## MoSi2-type FeAl2(100) surface, 5.9 Å film
MEAM (force field) results
specific surface energy: 1.52 J m⁻²

## ReRuB4 (P-6m2), neutral B-site vacancy (site 1 of 2), 24-atom cell, from the pure elements
DFT (LDA) results
remark: doubtful: it includes the strain energy of another functional's geometry
E_f: 2.67 eV

## Tl3AsSeS2 (Cm)
DFT-PBE results
hole conductivity effective mass (directional harmonic mean): 0.717 m_0
Hill-averaged shear modulus G_H: 4.12 GPa
aggregate Young's modulus Y (VRH): 11.05 GPa
highest Γ-point phonon frequency of the simulation cell: 334.6 cm^-1
Poisson's ratio (Voigt–Reuss–Hill average): 0.341
polycrystalline longitudinal sound velocity: 1.614 km/s

## SrRu2As2 (I4/mmm)
DFT (r2SCAN) results
D(E) averaged from about 0.2 eV below to about 0.2 eV above E_F: 0.317 states/eV per atom

## orthorhombic NiGe (Pnma), (010) surface, 7.0 Å film
DFT-PBE results
work function: 4.53 eV

## SnPbSeTe (I-4m2)
SevenNet-l3i5 (machine-learned potential) results
formation energy from the elements: -0.40 eV atom⁻¹

## MgScGaSnN4 (Pm), under +3.6% of biaxial strain in the (100) plane (on the ordered crystal's own axes)
hybrid DFT (HSE06) results
calculated maximum gap around the Fermi energy: 2.118 eV
calculated E_LUMO − E_HOMO: 2.118 eV

## Al4P3As (R3m)
DFT-PBE results
softest optical mode frequency at q = 0 (negative if unstable): 70.18 cm^-1

## Li2ZnSnS4 (I-4)
DFT-PBE results
a: 5.686 angstrom
lattice constant c: 10.85 angstrom

## selenium monosulfide(001) surface (P4/mmm), 11.0 Å film
PW91 results
remark: doubtful: it includes the strain energy of another functional's geometry
specific surface energy: 0.07 J m⁻²

## CdHgTe2 (P3m1), Ga substituting for Hg, 1 in 9
PET-OMAD-S+D3(BJ) (machine-learned potential) results
substitution energy E_sub: -0.25 eV

## B2SbAs (R3m), neutral B-site vacancy (next to 1 As and 3 Sb), 32-atom cell
PBEsol0 results
calculated E_LUMO − E_HOMO: 0.000 eV

## MoWO6 (P4mm)
PET-OMat-S (machine-learned potential) results
highest Γ-point phonon frequency of the simulation cell: 962.6 cm^-1

## diamond cubic elemental silicon(001) surface (Fd-3m), 15.0 Å film, hydrogen-capped
DFT-PBE results
distance between the slab's top and bottom atomic planes, not counting H: 13.62 angstrom
closest contact distance among atoms other than hydrogen: 2.356 angstrom

## HfZrGe2O8 (P422)
hybrid DFT (HSE06) results
calculated bandgap: 5.46 eV

## Si2GeSn (P3m1)
DFT-PBE results
formation energy from the elements: 0.14 eV atom⁻¹